## AlGa4BN2As4 [#8]
DFT-PBEsol results
ΔEf: -0.07 eV per atom

## PtBa4P [#10]
DFT-PBEsol results
ΔEf: -0.69 eV per atom

## K6OTe2 [Fm-3m]
r2SCAN+D3(BJ)-ATM results
ΔEf: -1.23 eV per atom

## CdPb4Te2Se3 [#8]
BEEF-vdW results
ΔEf: -0.49 eV per atom

## ZnCdSnO3 [#164]
DFT-r2SCAN results
ΔEf: -1.09 eV per atom

## Ti4CN3 [#47]
PET-OMAD-S (machine-learned potential) results
ΔEf: -1.74 eV per atom

## HgSrBaSb2 [#36]
DFT-HSE06 results
ΔEf: -0.98 eV per atom

## CaTlNaS2 [#12]
PET-OMAD-S+D3(BJ) (machine-learned potential) results
ΔEf: -1.29 eV per atom

## Al3Ag2Ba [#191]
DFT (LDA) results
ΔEf: -0.32 eV per atom

## AsP3Te6 [#6]
rSCAN results
remark: doubtful: it includes the strain energy of another functional's geometry
ΔEf: 0.15 eV per atom

## MoVSi2 [#25]
DFT (LDA) results
ΔEf: -0.33 eV per atom

## TaMoCuPt [Pmmm]
DFT-r2SCAN results
ΔEf: -0.20 eV per atom